When the (10$\bar{1}$4) surface of rhombohedral Ba$_2$CuO$_2$I in R$\bar{3}$m is calculated with r2SCAN+rVV10, the IP is 3.86 eV.
When Pb6I3Br11 in C2/m is calculated with r2SCAN+rVV10, the volume per atom is 34.1 Å³/atom.
We ran r2SCAN+rVV10 on trigonal CsLaPt$_4$ in P3m1 and found that its formation energy from the elements is -0.66 eV atom⁻¹.
We ran VASP (tuned hybrid, single points) on a hole in rutile GeO2 at strains of +1.3% and +1.3% and found that its polaron binding energy is 0.0851 eV, its energy barrier for hopping is 0.293 eV and its photoionization energy of the trapped carrier is 1.63 eV.
We ran HSE06 on B1 magnesium sulfide and found that its calculated E$_g$ (direct) is 4.82 eV.
When silicon doped with 1×10¹³ cm⁻³ of arsenic at a strain of +0.08% is calculated with VASP (r2SCAN) (remark: the next with an even envelope), the spacing to the next energy level is 8.52 meV.
We ran r2SCAN (on a learned potential's structures, which DFT didn't relax again where its forces were small, with any size correction from that potential's own relaxations) on melilite-type Y$_2$Be$_2$GeO$_7$ and found that its diffusion barrier for interstitial Cu is 0.72 eV.
When tetragonal thorium oxytelluride (ThOTe) in P4/nmm is calculated with r2SCAN+rVV10, the crystal density is 9.58 g/cm^3, the energy relative to competing phases is -97 meV/atom and the cohesive energy E$_c$ is 6.84 eV atom⁻¹. Experiment gives it a density of 9.72 g/cm³ (PbFCl type, X-ray density, X-ray diffraction).